Calculated properties

W2IrRh [Cmmm] was studied in HSE06, where its near-Fermi-level density of states (DOS, window half-width ≈ 0.2 eV) equals 0.386 states/eV per atom.

ZrSi3CGe3 [Amm2] was studied in mBEEF (remark: doubtful: the cell isn't fully relaxed), where its near-Fermi-level density of states (DOS, window half-width ≈ 0.2 eV) equals 0.351 states/eV per atom.

SrAu2PdGe [Imm2] was studied in LDA, where its near-Fermi-level density of states (DOS, window half-width ≈ 0.2 eV) equals 0.455 states/eV per atom.

LuIr [P6_3/mmc] (uniaxial strain ∥ [0001]: -1.2%) was studied in HSE06, where its near-Fermi-level density of states (DOS, window half-width ≈ 0.2 eV) equals 0.593 states/eV per atom, its mean carrier speed at the Fermi energy equals 3.500 10⁵ m/s, its strain energy equals 1.099 meV/atom and its uniaxial tensile stress (negative in compression) equals -1.138 GPa.

Within LDA, Ti3Ir2NiAl3 [P-62m] (+3% (0001) biaxial strain) is found to have a near-Fermi-level density of states (DOS, window half-width ≈ 0.2 eV) of 0.580 states/eV per atom, a strain energy of 25.41 meV/atom and an average in-plane stress (tensile positive) of 9.097 GPa.

Within r2SCAN+rVV10, Ti3MoSi2 [P4/mmm] is found to have a near-Fermi-level density of states (DOS, window half-width ≈ 0.2 eV) of 0.557 states/eV per atom.

Ag2PdSn [Amm2] was studied in optB86b-vdW, where its near-Fermi-level density of states (DOS, window half-width ≈ 0.2 eV) equals 0.385 states/eV per atom and its mean carrier speed at the Fermi energy equals 7.995 10⁵ m/s.

Within HSE06, V4RhAu3 [I4/mmm] (remark: doubtful: a missing or small moment may come from starting with too little spin, or none) is found to have a near-Fermi-level density of states (DOS, window half-width ≈ 0.2 eV) of 0.520 states/eV per atom.

Within PBEsol, Si3Ni2 [Immm] (on the lattice of Al3Ni2) is found to have a near-Fermi-level density of states (DOS, window half-width ≈ 0.2 eV) of 0.516 states/eV per atom.

Within MGGAC, Pd3Se2 [R32] (at p = 2.5 GPa) is found to have a near-Fermi-level density of states (DOS, window half-width ≈ 0.2 eV) of 0.368 states/eV per atom.

Within HSE06, CaYNi2As2 [P-3m1] is found to have a near-Fermi-level density of states (DOS, window half-width ≈ 0.2 eV) of 0.202 states/eV per atom.

B2 RhMn was studied in PBEsol, where its near-Fermi-level density of states (DOS, window half-width ≈ 0.2 eV) equals 0.763 states/eV per atom, its mean carrier speed at the Fermi energy equals 4.139 10⁵ m/s, its spin polarization ratio near the Fermi energy equals 76.71 % and its largest atomic spin magnetic moment equals 3.428 μ_B. Experimentally, RhMn (tetragonal CuAu (L1_0) type, P4/mmm) has an ordered moment of 2.3 μB (for Mn, 77 K, neutron diffraction).